- InCoGe (P4/nmm, tetragonal): vdW-DF2 near-Fermi-level density of states (DOS, window half-width ≈ 0.2 eV) 0.422 states/eV per atom, spin polarization ratio near the Fermi energy 9.64 %, highest spin magnetic moment among all atomic sites 0.579 Bohr magnetons, magnetocrystalline anisotropy per atom (positive favours an easy axis over an easy plane) 0.031 meV per atom, magnetocrystalline anisotropy energy density (positive for an easy axis) 0.311 MJ/m³, orbital magnetic moment μ_L of the most magnetic species 0.043 Bohr magnetons
- NiCu3Pd4Mn (Fmm2, orthorhombic), P = 6 GPa: DFT (r2SCAN) near-Fermi-level density of states (DOS, window half-width ≈ 0.2 eV) 0.451 states/eV per atom, spin polarization ratio near the Fermi energy -35.31 %, highest spin magnetic moment among all atomic sites 3.957 Bohr magnetons
- Fe3Mo (Pm-3n), on the lattice of CrFe3: MS-B86bl (remark: doubtful) calculated bandgap energy 0.0 eV
- Bi2Fe2Ra (I4/mmm, tetragonal): MS-PBEl net magnetic moment μ 1.0 Bohr magnetons per atom
- Bi3Ga3Au4 (P3m1, trigonal), (0001) plane strained biaxially by -1%: DFT (r2SCAN) a-axis lattice constant 4.409 Å, length of lattice vector c 13.86 Å, mass density 11.56 g/cm³, mean nearest-neighbour distance 2.728 Å, shortest Bi–neighbor distance in the first coordination shell 2.855 Å, longest Bi–neighbour distance in the first coordination sphere 3.025 Å
- magnesium metasilicate (MgSiO3) (P2_1/c, monoclinic): hybrid DFT (HSE06) calculated bandgap energy 6.7 eV; vs lab value: MgSiO3 (enstatite, Pbca): band gap = 8.8 eV (300 K, normal-incidence specular reflectance)
- Au5Cr (C2/m, monoclinic), -1% [001] uniaxial strain: PET-OMat-S (machine-learned potential) strain energy 0.447 meV per atom, uniaxial stress σ (positive in tension) -0.797 GPa
- IrNb5 (C2/m, monoclinic): rev-vdW-DF2 calculated bandgap energy 0.0 eV